Task: estimate the r2SCAN meta-GGA result for a (001)-oriented TiMo2 surface in Fmmm (slab thickness = 6.6 Å).
Answer: E_vac − E_F 4.83 eV

Task: estimate the DFT (PBE) result for the (100) surface of LiFeAs in P4/nmm (7.6 Å film).
Answer: total magnetic moment per atom 0.57 μ_B/atom

Task: estimate the PBEsol+D3(BJ) result for a film with its surfaces parallel to the (110) planes of InSb (thickness ≈ 9 Å).
Answer: theoretical minimum direct band gap 0.794 eV

Q: What does DFT-LDA give for an ultrathin sheet of FeNi3I4Br4 (remark: doubtful)?
A: The E_vac − E_F is 5.16 eV.

Task: estimate the HSE06@PBE result for neutral antisite Te on the Zn sublattice (TeZn) (site 1 of 3) in Cd2HgZn3Te6 in P3m1 (36 atoms per supercell).
Answer: theoretical largest eigenvalue gap in the neighborhood of the Fermi level 0.943 eV and theoretical energy gap between occupied and unoccupied states 0.943 eV

Q: What does PBE+D3(BJ) give for BiF5 in I4/m?
A: The unit-cell parameter c is 4.345 Å.
In the lab, it shows a = 6.565, c = 4.23 Å (tetragonal).

Task: estimate the DFT (PBEsol) result for InAlPAs in P3m1 (at a (0001) biaxial strain of +1%, indices referred to the ordered structure's axes).
Answer: a-axis lattice constant 4.119 Å and unit-cell parameter c 6.654 Å

Task: estimate the vdW-DF-cx result for a (11-20)-oriented AlB2-type MgB2 surface (slab thickness = 6.1 Å) (remark: doubtful: it includes the strain energy of another functional's geometry).
Answer: surface energy γ 2.93 J/m^2

Task: estimate the DFT (PBEsol) result for a neutral vacancy on the N sublattice (VN) in HfNbCN in P4/mmm (+1.5% biaxial strain in the (001) plane of the ordered structure, 32-atom supercell).
Answer: average outward movement of the atoms coordinating the defect site 0.051 Å and maximum host-atom displacement Δr_max 0.070 Å

Q: What does DFT (PBEsol) give for the (10-10) surface of CaGe2 in P63mc (3.5 Å film)?
A: The ⟨d_NN⟩ is 2.621 Å, the film thickness t from the outermost nuclear positions is 3.677 Å and the minimum interatomic distance is 2.467 Å.

Q: What does r2SCAN meta-GGA give for a neutral Si vacancy in FeB-type TiSi in Pnma (32-atom cell, Si-rich)?
A: The E_f is 2.88 eV.

Task: estimate the DFT (PBEsol) result for a Cr substitutional on Fe (CrFe) (site 2 of 3) in Fe3Co10Ni in P3m1 (dopant: Cr, 16.7%).
Answer: electronic density of states near the Fermi level (within about 0.4 eV) 1.198 states/eV per atom, spin polarization near the Fermi level -28.96 %, total spin magnetic moment of the cell 41.34 μB and largest local magnetic moment (spin contribution) 2.147 μB

Task: estimate the DFT (PBEsol) result for a neutral H interstitial (H_i) in BaMg4Si3 in P4/mmm (32 atoms per supercell).
Answer: maximum host-atom displacement Δr_max 0.087 Å

Q: What does PET-OMAD-S (machine-learned potential) give for a neutral vacancy on the Al sublattice (VAl) (next to 4 Al and 2 Au) in Hf4AuAgAl6 in C2/m (36 atoms per supercell, pure elements as reference)?
A: The E_f is 2.09 eV.

Task: estimate the DFT (PBE) result for a (010)-oriented PdNiSi2 surface in Pmc21 (slab thickness = 11.9 Å).
Answer: ⟨d_NN⟩ 2.349 Å, film thickness t from the outermost nuclear positions 10.68 Å and minimum interatomic distance 2.305 Å

Task: estimate the r²SCAN+rVV10 result for a (100)-oriented GeSiN2O surface in P21 (slab thickness = 14.4 Å) (remark: doubtful: it includes the strain energy of another functional's geometry).
Answer: surface energy γ 1.94 J/m^2

Task: estimate the DFT (PBE) result for a sheet of PdTaNbSe6 in Cm (2 layers).
Answer: electronic density of states near the Fermi level (within about 0.2 eV) 0.180 states/eV per atom

Q: What does DFT (PBE) give for a neutral vacancy on the Ga sublattice (VGa) in In3GaAsSb3 in Pmm2 (32 atoms per supercell, pure elements as reference) (remark: doubtful: it includes the strain energy of another functional's geometry)?
A: The E_f is 1.88 eV.

Q: What does DFT (PBE) give for a neutral O interstitial in cristobalite-type BPO4 in I-4 (48-atom cell, from the pure elements)?
A: The E_f is 2.68 eV.

Task: estimate the MACE-MPA-0 (machine-learned potential) result for a (0001)-oriented delta-Ni2Al3 surface (slab thickness = 9.8 Å).
Answer: surface energy γ 1.74 J/m^2

Task: estimate the AM05 result for MoCoSi in F-43m.
Answer: theoretical energy band gap 0.00 eV

Q: What does r2SCAN meta-GGA give for a K substitutional on Na (KNa) in NaTh3 in Pm-3m (on 1 of 8 sublattice sites)?
A: The a-axis lattice constant is 5.042 Å, the average distance from the impurity site to the 12 nearest atoms is 3.625 Å and the volumetric strain based on volume per atom is 1.052 %.

Task: estimate the DFT (PBE) result for a neutral vacancy on the Hf sublattice (VHf) (site 1 of 2) in Hf2TiN3 in C2/m (36 atoms per supercell).
Answer: average outward movement of the atoms coordinating the defect site 0.073 Å and maximum host-atom displacement Δr_max 0.106 Å

Q: What does DFT (PBEsol) give for Cl substituting for O in a sheet of YOI (1 in 8) (remark: doubtful)?
A: The total spin magnetic moment of the cell is 1 μB.

Q: What does optB88-vdW give for a neutral vacancy on the Se sublattice (VSe) (next to 3 Nb) in NbMoS2Se2 in P3m1 (24 atoms per supercell, pure elements as reference) (remark: doubtful: it includes the strain energy of another functional's geometry)?
A: The E_f is 2.02 eV.

Task: estimate the r2SCAN meta-GGA result for In5AlGa2P3Sb5 in Pm.
Answer: crystal density 5.135 g/cc, ⟨d_NN⟩ 2.575 Å, a-axis lattice constant 7.537 Å, unit-cell edge length b 4.351 Å, unit-cell parameter c 14.43 Å and β (conventional cell) 99.85 degrees

Task: estimate the DFT-LDA result for a neutral H interstitial (H_i) in RuPdSi4 in R-3m (24 atoms per supercell).
Answer: electronic density of states near the Fermi level (within about 0.4 eV) 0.294 states/eV per atom

Task: estimate the HSE06@PBE result for Ca2Be4As3P in P1.
Answer: theoretical largest eigenvalue gap in the neighborhood of the Fermi level 1.438 eV and theoretical energy gap between occupied and unoccupied states 1.438 eV

Q: What does r2SCAN meta-GGA give for a B substitutional on N (BN) in Ti3CN2 in P-3m1 (dopant: B, 25%)?
A: The electronic density of states near the Fermi level (within about 0.4 eV) is 0.332 states/eV per atom.

Q: What does r²SCAN+D3(BJ) give for Sb substituting for S in MgBe4SSe4 in Imm2 (1 in 5)?
A: The theoretical largest eigenvalue gap in the neighborhood of the Fermi level is 1.788 eV and the theoretical energy gap between occupied and unoccupied states is 0.919 eV.

Task: estimate the DFT (PBE) result for a film with its surfaces parallel to the (110) planes of MgO (thickness of about 10 Å, with substitution of the outermost Mg by Zn).
Answer: valence band maximum below the vacuum level 5.69 eV

Task: estimate the PET-OMAD-S (machine-learned potential) result for Zr substituting for Nb in TaNbN2 in P-6m2 (1 in 9).
Answer: energy of substitution -0.70 eV